{"formula": "alpha-molybdenum disilicide(001)", "case": "7.9 Å thick", "xc": "LDA", "remark": "doubtful: it includes the strain energy of another functional's geometry", "surface energy [J/m2]": 2.57}
{"formula": "orthorhombic barium cerate(001)", "sg": "Pnma, #62", "case": "12.4 Å thick", "xc": "PET-OMat-S (machine-learned potential)", "surface energy [J/m2]": 0.76}
{"formula": "cotunnite strontium fluoride(010)", "case": "3.8 Å thick", "xc": "GGA-PBE", "remark": "doubtful: it includes the strain energy of another functional's geometry", "surface energy [J/m2]": 0.38, "experimental value": "SrF2 (fluorite, Fm-3m): surface energy 0.42 J/m² (controlled cleavage)"}
{"formula": "monoclinic TaVO5(010)", "sg": "P21/m, #11", "case": "3.7 Å thick", "xc": "LDA", "remark": "doubtful: it includes the strain energy of another functional's geometry", "surface energy [J/m2]": 0.69}
{"formula": "monoclinic ordered Zr0.5Ti0.5Si2(001)", "sg": "P2/c, #13", "case": "6.4 Å thick", "xc": "GGA-PBEsol", "surface energy [J/m2]": 2.21}
{"formula": "trigonal AuCuSnBi(11-20)", "sg": "P3m1, #156", "case": "4.4 Å thick", "xc": "r²SCAN", "remark": "doubtful: it includes the strain energy of another functional's geometry", "surface energy [J/m2]": 0.50}
{"formula": "zinc-blende InP", "sg": "F-43m", "case": "(110) surface, 4.2 Å film", "xc": "SevenNet-0+D3(BJ) (machine-learned potential)", "surface energy [J/m2]": 0.69, "experimental value": "surface energy 0.86 J/m² (single crystal, (110) face, indentation bend fracture)"}
{"formula": "wurtzite InN", "sg": "P63mc", "case": "(10-10) surface, 12.4 Å film", "xc": "RPBE", "remark": "doubtful: it includes the strain energy of another functional's geometry", "surface energy [J/m2]": 1.11}
{"formula": "zinc-blende aluminum nitride(110)", "case": "4.6 Å thick", "xc": "LDA", "remark": "doubtful: it includes the strain energy of another functional's geometry", "surface energy [J/m2]": 2.66}
{"formula": "orthorhombic TiGeSi(110)", "sg": "F222, #22", "case": "6.4 Å thick", "xc": "SevenNet-l3i5 (machine-learned potential)", "surface energy [J/m2]": 1.54}
{"formula": "trigonal silicon dicarbide(11-20)", "sg": "P-3m1, #164", "case": "4.4 Å thick", "xc": "r²SCAN", "remark": "doubtful: it includes the strain energy of another functional's geometry", "surface energy [J/m2]": 1.97}
{"formula": "orthorhombic lithium metatitanate(010)", "sg": "Immm, #71", "case": "5.9 Å thick", "xc": "PBEsol+U", "remark": "doubtful: it includes the strain energy of another functional's geometry", "surface energy [J/m2]": 1.03}
{"formula": "MoGeSi", "sg": "I4mm", "case": "(110) surface, 9.2 Å film", "xc": "PET-OMAD-S (machine-learned potential)", "surface energy [J/m2]": 1.88}
{"formula": "baddeleyite-type titanium dioxide(100)", "sg": "P21/c, #14", "case": "9.4 Å thick", "xc": "rev-vdW-DF2", "remark": "doubtful: it includes the strain energy of another functional's geometry", "surface energy [J/m2]": 1.39, "experimental value": "TiO2 (rutile, P42/mnm): mean surface energy 2.2 J/m² (surface enthalpy)"}
{"formula": "alpha-KHF2", "sg": "I4/mcm", "case": "(100) surface, 8.4 Å film", "xc": "GGA-PBEsol", "surface energy [J/m2]": 0.24}
{"formula": "rhombohedral Pb3Sn2S4Se(11-20)", "sg": "R3m, #160", "case": "6.4 Å thick", "xc": "WC", "remark": "doubtful: it includes the strain energy of another functional's geometry", "surface energy [J/m2]": 0.57}
{"formula": "TiTaGe2Si2", "sg": "C2", "case": "(100) surface, 4.3 Å film", "xc": "WC", "remark": "doubtful: it includes the strain energy of another functional's geometry", "surface energy [J/m2]": 1.55}
{"formula": "low cristobalite (silica)", "case": "(001) facet, 12.0 Å thick", "xc": "MACE-MPA-0+D3(BJ) (machine-learned potential)", "surface energy [J/m2]": 2.09, "experimental value": "SiO2 (amorphous): mean surface energy 0.259 J/m² (296 K, surface in air, HF solution calorimetry)"}
{"formula": "rhombohedral InGaNAs(11-20)", "sg": "R3m, #160", "case": "7.2 Å thick", "xc": "GGA-PBEsol", "surface energy [J/m2]": 0.02}
{"formula": "rhombohedral Hf2Ti2C3N(11-20)", "sg": "R-3m, #166", "case": "7.9 Å thick", "xc": "PET-OMAD-S (machine-learned potential)", "surface energy [J/m2]": 3.41}
{"formula": "alpha-Ti", "sg": "P63/mmc", "case": "(10-10) surface, 5.1 Å film", "xc": "GGA-PBE", "surface energy [J/m2]": 2.04, "experimental value": "Ti (P63/mmc): mean surface energy 1.7 J/m²"}
{"formula": "trigonal ordered In0.5Al0.5As(11-20)", "sg": "P3m1, #156", "case": "6.2 Å thick", "xc": "LDA", "surface energy [J/m2]": 0.71}
{"formula": "hcp silver(10-10)", "sg": "P63/mmc, #194", "case": "12.4 Å thick", "xc": "SCC-DFTB (tight binding)", "surface energy [J/m2]": 1.11, "experimental value": "Ag (Fm-3m): mean surface energy 1.13 J/m²"}
{"formula": "tetragonal Sr2ZrTiO6(100)", "sg": "I4/m, #87", "case": "11.2 Å thick", "xc": "GGA-PBE", "remark": "doubtful: it includes the strain energy of another functional's geometry", "surface energy [J/m2]": 1.08}
{"formula": "tetragonal TiRuNiAl(110)", "sg": "P4mm, #99", "case": "8.7 Å thick", "xc": "LDA", "remark": "doubtful: it includes the strain energy of another functional's geometry", "surface energy [J/m2]": 2.37}
{"formula": "cubic copper(110)", "sg": "Fm-3m, #225", "case": "8.8 Å thick", "xc": "GGA-PBE", "remark": "doubtful: it includes the strain energy of another functional's geometry", "surface energy [J/m2]": 1.56, "experimental value": "Cu (Fm-3m): mean surface energy 1.72 J/m² (solid at melting point)"}
{"formula": "tetragonal NiAgIn4(100)", "sg": "I422, #97", "case": "13.3 Å thick", "xc": "MACE-MPA-0 (machine-learned potential)", "surface energy [J/m2]": 0.48}
{"formula": "tetragonal RuCuAl4(100)", "sg": "I422, #97", "case": "8.9 Å thick", "xc": "LDA", "remark": "doubtful: it includes the strain energy of another functional's geometry", "surface energy [J/m2]": 2.01}
{"formula": "orthorhombic CoNiGeSi(010)", "sg": "Pmc21, #26", "case": "5.9 Å thick", "xc": "GGA-PBE", "surface energy [J/m2]": 1.92}
{"formula": "potassium nitrate phase IV(010)", "case": "5.3 Å thick", "xc": "PBE+D3(BJ)", "remark": "doubtful: it includes the strain energy of another functional's geometry", "surface energy [J/m2]": 0.34}
{"formula": "tetragonal molybdenum monoboride(110)", "case": "5.5 Å thick", "xc": "LDA", "surface energy [J/m2]": 3.41}
{"formula": "tetragonal CoNiAl2(110)", "sg": "P4/mmm, #123", "case": "4.1 Å thick", "xc": "MEAM (force field)", "surface energy [J/m2]": 1.34}